First-principles data

a-HfO2 (6.7 OH/nm²), reaction HfCl4 → HfCl3* + Cl* at a full inhibitor layer of benzotriazole (bound by benzotriazole + OH* → C6H4N3* + H2O; 4.2 per nm²), less one molecule per cell,, 1.19 nm² cell by rev-vdW-DF2//r²SCAN+rVV10 (remark: not checked against measurements; from a constrained structure, not a true saddle; one patch of a glass that a learned potential made; the top may be a constrained point on the way into the layer) => transition-state energy referenced to the reactants at infinite separation -0.16 eV, TS energy on the inhibited surface relative to that on the uninhibited surface, each at its best site 1.61 eV
pristine TiN(100), (ethylcyclopentadienyl)(pyrrolyl)ruthenium adsorbed, 1.16 nm² cell by r²SCAN+rVV10 (remark: a lower, reacted state exists) => dipole moment change per cell upon adsorption (positive end outward = positive) 0.60 e Å, Δφ on adsorption -0.95 eV, zero-point energy correction to the adsorption energy -0.01 eV, ΔS_ads^harm at 250 °C, 1 bar -198 J/(mol K)
half-monolayer Cl adsorbed in the fourfold hollows of Cu(100) (c(2×2) overlayer), reaction MoO2Cl2 → MoOCl2* + O*, 1.01 nm² cell by r²SCAN+rVV10 (remark: not checked against measurements) => reaction energy from the separated reactants to the adsorbed products 1.37 eV
bare W(110), reaction HfCpCl3 → Hf(C5H5)Cl2* + Cl* (HfCpCl3 = trichloro(cyclopentadienyl)hafnium) at a full inhibitor layer of butanethiol (bound by BuSH → C4H9S* + ½ H2; 6.1 per nm²), 1.48 nm² cell, gas at 10 Pa by transition-state theory on r²SCAN+rVV10 (remark: not checked against measurements; from a constrained structure, not a true saddle; its electronic state is in doubt; the final products' energy is unknown; with estimated vibrations) => log₁₀ of the net reaction rate per surface site (s⁻¹) at 150 °C, side reactions ignored -62.8, log₁₀ of the net reaction rate per surface site (s⁻¹) at 250 °C, side reactions ignored -51.2, log₁₀ of the net reaction rate per surface site (s⁻¹) at 350 °C, side reactions ignored -43.2
bare ruthenium(0001), reaction Hf(NMe2)4 → C8H23HfN4* + H* (by C-H scission; Hf(NMe2)4 = tetrakis(dimethylamido)hafnium) at a full inhibitor layer of CF3C2H4SH (bound by CF3C2H4SH → C3H4SF3* + ½ H2; 5.7 per nm²), 1.57 nm² cell by optB88-vdW//r²SCAN+rVV10 (remark: not checked against measurements; a surface atom is drawn up, over an unknown barrier; from a constrained structure, not a true saddle) => transition-state energy referenced to the reactants at infinite separation 4.79 eV, surface reaction barrier starting from the adsorbed state 5.51 eV, TS energy on the inhibited surface relative to that on the uninhibited surface, each at its best site 7.51 eV
methyl-terminated amorphous SiO2 with residual OH (2.8 Si-CH3 and 1.4 OH per nm²), a model of SiOCH, dimethylamine adsorbed on a full inhibitor layer of (dimethylamino)trimethylsilane (bound by SiMe3(NMe2) + H* → SiC3H9* + C2H7N; 0.7 per nm²), 1.45 nm² cell by optB88-vdW//r²SCAN+rVV10 (remark: r2SCAN+rVV10 missed its lab check on layers' densities and losses; one patch of a glass that a learned potential made; the slab may have a lower form) => energy of molecular adsorption, with negative values meaning bound -0.46 eV